DFT results

At the LDA level, the (001) surface of Ti₂ZnO [Cmcm] (4.1 Å thick layer) shows a N(E) within ~0.2 eV of EF of 0.996 states/eV per atom. According to PET-OMAD-S (machine-learned potential), CaAu₂GaGe [P4/nmm] has an atomic volume of 19.9 Å3/atom. At the MACE-MPA-0 (machine-learned potential) level, IrRh₂Ni₂Al₅ [R3m] shows a B0 of 194 GPa. According to SevenNet-l3i5 (machine-learned potential), LiBrF₄ [I4̄] has a c44 of 1.78 GPa and a VRH Poisson's ratio of 0.162. At the PBEsol level, Co_Ni in Ru₃NiAl₄ [Pmmm] (25% Co-doped) shows a N(E) within ~0.4 eV of EF of 0.631 states/eV per atom. In the lab, Fe0.5Ni0.5 (alloy, Fm-3m) shows an ordered moment of 2.54 μB (single crystal, for Fe, 300 K, disordered, neutron scattering). At the SOGGA level, L10 NiFe [P4/mmm] shows a N(E) within ~0.4 eV of EF of 0.815 states/eV per atom, a spin polarization P close to the Fermi level of -38.44 % and a largest single-site spin moment (m_max) of 2.633 μB. At the HSE06 level, the (010) surface of In₂PSb [Cm] (10.9 Å thick layer) shows a computed minimum vertical band gap of 1.425 eV. At the MVS level, Ag substituting for In in InNbO4 [P2/c] (1 in 4) shows a computed maximum gap around the Fermi energy of 2.717 eV and a computed ε(lowest unoccupied) − ε(highest occupied) of 0.309 eV.